First-principles data

According to rev-vdW-DF2, free-standing 2H-WSe2 monolayer with Re at the Se site (remark: a lower bound, as the guest's own compounds aren't counted; not checked against measurements) has a formation energy when neutral (W-rich, with Re from hcp Re) of 5.18 eV and a formation energy when neutral (Se-rich, with Re from hcp Re) of 5.92 eV.

At the rev-vdW-DF2 level, free-standing 2H-phase WS2 monolayer with one S atom replaced by CH3 (remark: the same atoms are lower as another defect; a lower bound, as the guest's own compounds aren't counted; not checked against measurements) shows a formation energy when neutral (W-rich, with C from graphite and H from H2 gas) of 2.15 eV and a formation energy when neutral (S-rich, with C from graphite and H from H2 gas) of 3.39 eV.

According to rev-vdW-DF2, free-standing 2H-MoSe2 monolayer with Si at the Se site (remark: a lower bound, as the guest's own compounds aren't counted; not checked against measurements) has a formation energy when neutral (Mo-rich, with Si from diamond-structure Si) of 1.78 eV and a formation energy when neutral (Se-rich, with Si from diamond-structure Si) of 2.70 eV.

At the HSE06 hybrid DFT level, Si on S's site in free-standing monolayer 2H-MoS2 (remark: a lower bound, as the guest's own compounds aren't counted; not checked against measurements) shows a formation energy when neutral (Mo-rich, with Si from diamond-structure Si) of 2.23 eV and a formation energy when neutral (S-rich, with Si from diamond-structure Si) of 3.69 eV.